With r2SCAN, we obtain for monoclinic O$_6$SiZr$_2$ (C2/c) an energy of formation of -3.45 eV/atom. Calculations on orthorhombic lutetium nickel silicide LuNi$_4$Si (Cmmm) with r2SCAN yield an energy of formation of -0.60 eV/atom. With r2SCAN, we obtain for Heusler CoGa$_2$Mn an energy of formation of -0.13 eV/atom. With r²SCAN+D4, we obtain for tetragonal BF$_3$ (P4$_1$2$_1$2) an energy of formation of -3.00 eV/atom. Calculations on rhombohedral H$_6$NiO$_6$Sn (R3) with r²SCAN+U+rVV10 yield an energy of formation of -1.29 eV/atom. Calculations on monoclinic scandium tantalum nitride Sc$_3$Ta$_2$N$_6$ (C2/m) with r2SCAN yield an energy of formation of -1.73 eV/atom. Calculations on triclinic (H$_3$O)Cl·H$_2$O (P1) with optB86b-vdW yield an energy of formation of -0.96 eV/atom. With r2SCAN, we obtain for rhombohedral lithium zirconium oxide Li$_8$ZrO$_6$ (R$\bar{3}$) an energy of formation of -2.38 eV/atom. When it is measured, the formation enthalpy is -3564.8 kJ/mol (298 K). With HSEsol, we obtain for orthorhombic Br$_4$Cs$_2$I$_2$Pd (Cmmm) an energy of formation of -1.05 eV/atom. With HSEsol, we obtain for orthorhombic silver indium bromide AgInBr$_2$ (Cmcm) an energy of formation of -0.54 eV/atom. Calculations on orthorhombic copper tungsten oxide Cu$_2$WO$_4$ (Fmm2) with r2SCAN yield an energy of formation of -1.49 eV/atom. With r2SCAN, we obtain for CeY2Pt3 (Cmcm) an energy of formation of -1.29 eV/atom. With r²SCAN+rVV10, we obtain for kesterite Ag$_2$GeSe$_4$Zn an energy of formation of -0.37 eV/atom. Calculations on orthorhombic La$_2$Cu$_2$Tl intermetallic (Cmmm) with PBE yield an energy of formation of -0.30 eV/atom. Calculations on orthorhombic uranium oxide UO$_2$ (Cmc2$_1$) with r²SCAN+U yield an energy of formation of -3.47 eV/atom. When UO2 (uraninite, Fm-3m) is measured, the formation enthalpy is -1085 kJ/mol (298.15 K, combustion calorimetry). Calculations on monoclinic Ag$_2$O$_4$SiZn (Pc) with PBE yield an energy of formation of -1.40 eV/atom.